According to SevenNet-l3i5 (machine-learned potential), NbCrB3 (C2/m, no. 12) (2/2 superlattice) has a formation energy of -0.54 eV/atom.
According to HSE, rock salt InAs (Fm-3m, no. 225) (remark: doubtful: it includes the strain energy of another functional's geometry) has a formation energy of -0.10 eV/atom. Experimentally, InAs (F-43m) has a formation enthalpy of -57.74 kJ/mol (298 K).
According to SCAN, NiB (Cmcm) has a formation energy of -0.25 eV/atom. Measurements on it find a formation enthalpy of -46.4 kJ/mol, or -0.24 eV/atom (orthorhombic, 298 K).
At the PET-OMat-S (machine-learned potential) level, IrRh2Al3 (P4/mmm, no. 123) shows a formation energy of -1.04 eV/atom.
According to HSE, ordered CsBa0.5Sr0.5Sb (Pmma, no. 51) (2/2 superlattice) has a formation energy of -0.90 eV/atom.
At the r²SCAN level, Ag5Pd5Sn2 (Pmmm) (1 + 1 superlattice) shows a formation energy of -0.21 eV/atom.
According to DFT-LDA, TaNb2In (P2/m, no. 10) (1/1 superlattice) (remark: doubtful: it includes the strain energy of another functional's geometry) has a formation energy of 0.24 eV/atom.
According to GGA-PBEsol, MnVFeSi (I-4m2, no. 119) (3/3 superlattice) (remark: doubtful) has a formation energy of -0.32 eV/atom.
At the DFT-LDA level, ordered LaNiSn0.5Si0.5N (P21/m, no. 11) (2/2 superlattice) (remark: doubtful: it includes the strain energy of another functional's geometry) shows a formation energy of -1.05 eV/atom.
According to HSE, scheelite-type CaMoO4 has a formation energy of -2.59 eV/atom. Experiment gives it a formation enthalpy of -1541.4 kJ/mol (single crystal, 298 K).
According to PET-OMat-S (machine-learned potential), Pd2Pt2CoNi (P4mm, no. 99) (1/1 superlattice) has a formation energy of -0.06 eV/atom.
At the MS2 level, NaPoSeS (I-4m2, no. 119) (1/1 superlattice) (remark: doubtful: it includes the strain energy of another functional's geometry) shows a formation energy of -0.54 eV/atom.